First-principles data

| formula | space group | case | functional | remark | formation energy [eV/atom] | lab value |
|---|---|---|---|---|---|---|
| NbW2MoS8 | Pmm2, no. 25 | - | rev-vdW-DF2 | - | -1.04 | - |
| Mg2In2O5 | P6_3/mmc, no. 194 | - | DFT-PBE | - | -1.98 | - |
| PbIn2Te4 | - | two-dimensional crystal | DFT-PBE | - | -0.29 | - |
| PdSe | P4_2/m, no. 84 | - | DFT-r2SCAN | doubtful: it includes the strain energy of another functional's geometry | -0.39 | - |
| Pb2SSe | R-3m | - | DFT-r2SCAN | - | -0.68 | - |
| Ca2SnTiO6 | P4/mmm, no. 123 | - | DFT-PBEsol | - | -2.65 | - |
| CuMg4As3 | P-6m2, no. 187 | - | revPBE | - | -0.22 | - |
| HfSi4C5 | R3m, no. 160 | - | DFT-PBEsol | doubtful: it includes the strain energy of another functional's geometry | -0.13 | - |
| Ga2AlSb3 | Cm, no. 8 | - | DFT-PBEsol | - | -0.11 | - |
| CaMgF4 | P4/mmm, no. 123 | - | DFT (LDA) | - | -3.88 | - |
| Mg4TiSiO8 | F-43m, no. 216 | - | SCAN | - | -3.17 | - |
| Al2AsSb | Cm, no. 8 | Cm ordering, 44% unlike pairs | PBE+D3(BJ) | doubtful: it includes the strain energy of another functional's geometry | -0.21 | - |
| AlBP2 | P1, no. 1 | P1 ordering | DFT-PBE | doubtful: it includes the strain energy of another functional's geometry | -0.26 | - |
| Zr3TiSiAl3 | Pm, no. 6 | - | PET-OMat-S (machine-learned potential) | - | -0.45 | - |
| TiSn3Se8 | R-3m, no. 166 | - | LAK | doubtful: it includes the strain energy of another functional's geometry | -0.51 | - |
| Ga2O2Se | I4/mmm, no. 139 | - | MACE-MPA-0 (machine-learned potential) | - | -1.05 | - |
| GeSiO4 | C2221 | - | DFT-PBE | - | -2.12 | - |
| InGaSbAs | P3m1 | - | DFT-PBEsol | - | -0.08 | - |
| Fe2CoPd | P2/m, no. 10 | - | DFT (LDA) | doubtful: it includes the strain energy of another functional's geometry | 0.18 | - |
| Zn2HfSiO6 | P2_1/c, no. 14 | - | DFT (LDA) | doubtful: it includes the strain energy of another functional's geometry | -2.65 | - |
| ScBP2 | P-3m1, no. 164 | - | rVV10 | - | -0.40 | - |
| Mo3ReS8 | P-6m2 | - | r2SCAN+D3(BJ)-ATM | doubtful: it includes the strain energy of another functional's geometry | -0.89 | - |
| Sb2PAs | R3m, no. 160 | - | PET-MAD-S 1.6 (machine-learned potential) | - | 0.27 | - |
| Co10NiIr | P3m1, no. 156 | - | DFT-PBE | - | 0.04 | - |
| PbSnO2S | I4mm, no. 107 | - | DFT (LDA) | doubtful: it includes the strain energy of another functional's geometry | -1.11 | - |
| RuRhCo2 | P3m1, no. 156 | - | PET-OMat-S (machine-learned potential) | - | 0.09 | - |
| KAuC2N2 | R-3, no. 148 | - | DFT-r2SCAN | doubtful | -0.19 | - |
| CdZnSnO4 | Pmma, no. 51 | - | DFT-PBEsol | doubtful: it includes the strain energy of another functional's geometry | -1.51 | - |
| CsBiMo2O8 | P-3m1, no. 164 | - | SCAN | - | -2.04 | - |
| magnetite (Fe3O4) | - | - | DFT-PBEsol | - | -1.32 | formation enthalpy = -1118.4 kJ/mol |
| Co3Ni2Si10 | C2/m, no. 12 | - | DFT-r2SCAN | - | -0.43 | - |
| Co4GeTi | P-6m2 | - | DFT-PBE | - | -0.12 | - |